DFT results

Q: What does DFT-r2SCAN give for a (10-10) slab of CTi2Tl MAX phase?
A: The work function is 4.0 eV.

Task: estimate the DFT-r2SCAN result for a (0001) slab of HgKSb [P63/mmc].
Answer: work function 1.9 eV

Q: What does DFT-r2SCAN give for the (100) surface of DyPd2Sn [Fm-3m]?
A: The work function is 4.0 eV.

Task: estimate the DFT-r2SCAN result for the (11-2) surface of MgZnGa [C2/m].
Answer: work function 4.0 eV

Task: estimate the DFT-r2SCAN result for a (10-10) slab of Co3FeNb2 [P63/mmc].
Answer: work function 4.2 eV

Task: estimate the DFT-r2SCAN result for the (001) surface of HfW2N [P4/nmm].
Answer: work function 3.1 eV

Q: What does DFT-r2SCAN give for a (11-22) slab of HfMg2N6Ta3 [P63/mcm]?
A: The work function is 4.1 eV.

Q: What does DFT-r2SCAN give for a (010) slab of Au8Sn3Sr3 [Pnnm]?
A: The work function is 3.3 eV.

Q: What does DFT-r2SCAN give for the (14-50) surface of Ca4Mg3 [R-3]?
A: The work function is 3.2 eV.

Q: What does DFT-r2SCAN give for the (011) surface of ThRu2B2 [Fddd]?
A: The work function is 3.0 eV.

Task: estimate the DFT (LDA) result for a (10-10) slab of Hf4InN3 [P63/mmc].
Answer: work function 3.6 eV

Task: estimate the DFT-r2SCAN result for a (211) slab of CrNb4Si3 [I4/mcm].
Answer: work function 3.7 eV